Formula	Symmetry	System	Method	Remark	Result
Mo2 Nb1 S8 Ti1	Imm2, orthorhombic	-	HSE06+D3(BJ)	-	average DOS within approximately ±0.4 eV of the Fermi level 0.085 states/eV per atom; spin polarisation near the Fermi level 36.91 %; maximum local spin moment 0.417 Bohr magnetons
Co5 Mn3 Ni2	P4/mmm, tetragonal	-	PBEsol+SOC	not the ground state	average DOS within approximately ±0.2 eV of the Fermi level 1.382 states/eV per atom; maximum local spin moment 1.659 Bohr magnetons; largest absolute orbital contribution to an atom's magnetic moment 0.070 Bohr magnetons
Ca4 Cl1 I1 N2 (11$\bar{2}$0)	R$\bar{3}$m, rhombohedral	3.7 Å film	r2SCAN	-	CBM depth below vacuum 1.54 eV
Co6 Ru1 (10$\bar{1}$1)	R$\bar{3}$, rhombohedral	8.3 Å film	SevenNet-l3i5 (machine-learned potential)	-	surface energy γ 2.90 J/m^2
Ba2 Ge1 O4	Ama2, orthorhombic	-	GAM	doubtful: it includes the strain energy of another functional's geometry	formation energy -2.22 eV atom⁻¹
Al1 As8 Ga3 In4	Pm, monoclinic	neutral vacant As site (Va$_{As}$) (site 7 of 8), 32-atom cell, from the pure elements	SOGGA	doubtful: it includes the strain energy of another functional's geometry	formation energy E$_{f}$ 2.57 eV
Fe3 Ni2 Pd1 Pt1	P$\bar{1}$, triclinic	-	EAM (force field)	-	mean atomic volume 12.1 Å³ per atom
Cd1 S2 Se2 Zn3	Cm, monoclinic	-	PBEsol	without LO-TO splitting	maximum zone-center phonon frequency (no LO-TO splitting) 317 1/cm
Ag3 F1 O4 S1	P$\bar{4}$3m, cubic	substitutional Na impurity at the Ag site (Na$_{Ag}$), 1 in 12	HSE06	-	calculated width of the largest electronic gap close to E$_{F}$ 2.733 eV; calculated energy separation between the highest filled and lowest empty states 2.733 eV
Ag4 Zr1 (001)	Immm, orthorhombic	21.8 Å film	vdW-DF-cx	doubtful: it includes the strain energy of another functional's geometry	surface energy γ 1.30 J/m^2
Cl2 Eu1	Pnma, orthorhombic	neutral interstitial Li atom (Li$_{i}$), 24-atom cell, Eu-rich	r2SCAN	-	formation energy E$_{f}$ 1.40 eV
Mn1 Sn2 Zr6	P$\bar{6}$2m, hexagonal	neutral antisite Zr on the Sn sublattice (Zr$_{Sn}$), 27-atom cell	HSE06	-	average DOS within approximately ±0.4 eV of the Fermi level 0.810 states/eV per atom
C4 Hf2 Ti1 W1 (11$\bar{2}$0)	R3m, rhombohedral	4.7 Å film	HSE12s	-	work function Φ 3.96 eV
Ir1 Mn1 P2 Sr1 (100)	I$\bar{4}$m2, tetragonal	7.9 Å film	r2SCAN	doubtful: it includes the strain energy of another functional's geometry	surface energy γ 0.94 J/m^2
Ag2MnSbSe4	Pmn21	neutral Se vacancy (site 1 of 3), 32-atom cell	r2SCAN	-	average DOS within approximately ±0.4 eV of the Fermi level 0.174 states/eV per atom; spin polarisation near the Fermi level 61.12 %; total spin magnetic moment of the cell 18.06 Bohr magnetons; maximum local spin moment 4.300 Bohr magnetons
ScAsSe	Pnma	(001) surface, 13.6 Å film	HSE06	-	CBM depth below vacuum 4.36 eV